ZnCdSr<sub>2</sub>O<sub>2</sub>S<sub>2</sub> in P3m1 was studied in rVV10, where its electron band mass equals 0.23 m_e.
MgZnO2 in C2/m (-3% biaxial strain in the (001) plane) was studied in DFT-r2SCAN, where its electron band mass equals 0.31 m_e.
PbLi<sub>2</sub>F<sub>6</sub> in P-31m was studied in LDA+U, where its electron band mass equals 0.81 m_e.
C<sub>6</sub>Al<sub>2</sub>Cl<sub>10</sub>N<sub>2</sub>S<sub>4</sub> in P-1 (pressurized to 1.5 GPa) was studied in r2SCAN+D3(BJ) (remark: doubtful), where its electron band mass equals 1.88 m_e.
Pb<sub>3</sub>CaGe<sub>2</sub>O<sub>8</sub> in C2 ([010] axis strained uniaxially by -1%) was studied in DFT-r2SCAN, where its electron band mass equals 1.29 m_e.
RbCs<sub>3</sub>Se<sub>2</sub> in I-42d was studied in DFT-PBEsol, where its electron band mass equals 0.32 m_e.
SrCa2In2As4 in P1 (P1 order) was studied in DFT-PBEsol (remark: doubtful: the gap is so narrow that the bands may be inverted), where its electron band mass equals 0.29 m_e.
WMo3Se8 in P-6m2 (-3% biaxial strain in the (0001) plane) was studied in HSE06+D3, where its electron band mass equals 0.43 m_e.
PtSrH<sub>4</sub> in Immm (under +3.38% shear between [001] and [100]) was studied in revTPSS, where its electron band mass equals 0.28 m_e.
GaLuB<sub>2</sub>O<sub>6</sub> in R-3 ((0001) biaxial strain, ε = -1.5%) was studied in DFT-PBEsol, where its electron band mass equals 0.59 m_e.
NiBeMg<sub>5</sub>S<sub>8</sub> in Immm was studied in TASK (remark: doubtful), where its electron band mass equals 0.60 m_e.
C<sub>5</sub>H<sub>4</sub>N<sub>2</sub>O<sub>3</sub>S<sub>2</sub> in P-1 was studied in r2SCAN+D3(BJ), where its electron band mass equals 2.32 m_e.
Cd<sub>2</sub>Mg<sub>2</sub>S<sub>3</sub>Se in R3m (constrained to the Mg<sub>2</sub>Zn<sub>2</sub>S<sub>3</sub>Se lattice) was studied in DFT-r2SCAN, where its electron band mass equals 0.23 m_e.
MgAgCl3 in P21/m was studied in DFT-PBEsol, where its electron band mass equals 0.37 m_e.
Within DFT-PBEsol, WSnO<sub>5</sub> in C2 (+3% strain along [010], no Poisson relaxation) (remark: doubtful) is found to have an electron band mass of 1.37 m_e.
AlCuS<sub>2</sub> in R-3m was studied in DFT-r2SCAN, where its electron band mass equals 0.39 m_e. Experimentally, AlCuS2 (I-42d) has an electron mass of 0.12 m_e (single crystal, exciton reflectivity analysis).